Computed values

ZnNdSbO (P4/nmm, #129), element: Zn by r²SCAN, harmonic -> one-dimensional root-mean-square displacement of zinc at 298 K from r2SCAN 0.126 angstrom
BiPdCs (P2₁/m, #11) by r²SCAN+rVV10 -> ρ_calc 7.15 g/cc, energy above the lowest-energy combination of other phases 45 meV per atom, cohesive energy per atom 2.98 eV per atom, total DOS at the Fermi energy 0.22 per eV per atom
FeCa₂O₃Cl (P4/nmm, #129), element: Fe by r²SCAN+U+V -> mean r2SCAN linear-response U 5.68 eV, average metal–ligand intersite Hubbard V from linear response (r2SCAN) 1.22 eV
MnCd₂Te₃ (P3m1, #156) by HSE06 hybrid DFT -> calculated minimum direct band gap 1.94 eV